First-principles data

DFT-r2SCAN gives ThIrAl (space group P-62m) a bulk modulus of 138 GPa.
r2SCAN+rVV10 gives tetragonal Cl12GeRb4Rh (space group P4/mmm) a net moment of 0.00 μB/atom.
DFT-r2SCAN predicts that YbHg2 (space group P6/mmm) has a shear modulus of 23.7 GPa, a Young's modulus of 61.9 GPa, a Poisson ratio of 0.31, a density of 13.1 g/cm³, a hydrostatic bulk modulus of 49.4 GPa and a universal anisotropy index of 1.0.
DFT-HSE06 predicts that monoclinic KNa2Ag2Br5 (potassium sodium silver bromide) (space group C2/m) has a calculated band gap of 3.60 eV.
DFT-HSE06 predicts that orthorhombic NaSr3Cl7 (sodium strontium chloride) (space group Cmcm) has a calculated least direct gap of 6.03 eV and a calculated band gap with spin-orbit coupling of 6.03 eV.
DFT-r2SCAN gives monoclinic intermetallic La3CoIn (space group C2/m) a resistivity times mean free path along worst axis of 30.8 ×10⁻¹⁶ Ω m².
DFT-r2SCAN predicts that monoclinic Ni3S4Si (space group C2) has an electrons per atom (filled shells, Ni 3d) of 8.7, a band centre from the Fermi level (filled shells, Ni 3d) of -2.16 eV, an electrons per atom (filled shells, Si 3p) of 2.2, an electrons per atom (filled shells, S 3p) of 4.7 and a band centre from the Fermi level (filled shells, S 3p) of -4.92 eV.
DFT-r2SCAN predicts that hexagonal intermetallic PuCoSn (space group P-62m) has a sizes of spin moments (with spin-orbit coupling, Pu) of 4.64 μB and a net spin moment (with spin-orbit coupling) of 4.17 μB per formula unit.
DFT-r2SCAN predicts that YPd4Au3O12 (space group Im-3) has a shear modulus of 51.0 GPa, a Young's modulus of 141 GPa, a Poisson ratio of 0.39, a density of 9.41 g/cm³, a hydrostatic bulk modulus of 207 GPa and a universal anisotropy index of 0.41.
r2SCAN+rVV10 shifted to the HSE06 gap gives orthorhombic Cs2Se3 (cesium selenide) (space group Cmc21) a calculated onset above band gap of 0.12 eV, an onset of direct absorption at 10 per μm of 2.48 eV, a direct absorption at 589 nm of 5.8 per μm and an efficiency of an ideal solar cell 0.5 μm thick by direct absorption of 25.0 %.
DFT-HSE06 gives triclinic B8Ca2H2O15 (space group P-1) a calculated band gap of 7.44 eV.
DFT-r2SCAN predicts that hexagonal intermetallic Hf3Au2In3 (space group P-62m) has an interband ε2 (0.5 eV) of 48, an interband ε2 (0.75 eV) of 44, an interband ε2 (1 eV) of 44, an interband ε2 (1.25 eV) of 40, an interband ε2 (1.5 eV) of 37 and an interband ε2 (2 eV) of 19.